DFT results

Mg<sub>2</sub>Cu<sub>6</sub>C (Fm-3m, no. 225) was studied in HSE12, where its calculated band-gap energy equals 0.00 eV.
Cs<sub>2</sub>SnHgI<sub>6</sub> (R-3, no. 148) was studied in hybrid DFT (HSE06), where its calculated band-gap energy equals 0.00 eV.
Hg<sub>5</sub>AuCu<sub>2</sub> (I4/mmm, no. 139) was studied in r2SCAN+SOC, where its calculated band-gap energy equals 0.00 eV.
AgNCO (P2<sub>1</sub>/m, no. 11) (+2% (001) biaxial strain, out-of-plane dimension fixed) was studied in HISS, where its calculated band-gap energy equals 5.13 eV.
Hf<sub>2</sub>PbAs<sub>3</sub> (P-4m2, no. 115) was studied in HISS, where its calculated band-gap energy equals 0.00 eV.
Within hybrid DFT (HSE06), ordered Hg<sub>0.5</sub>Zn<sub>0.5</sub>Se (P-4m2, no. 115) (P = 3 GPa) is found to have a calculated band-gap energy of 1.02 eV.
CsFeF6 (R-3m) was studied in hybrid DFT (HSE06) (remark: doubtful: two programs disagree under PBEsol), where its calculated band-gap energy equals 4.10 eV.
Al<sub>2</sub>CO (P-4m2, no. 115) was studied in hybrid DFT (HSE06), where its calculated band-gap energy equals 1.94 eV.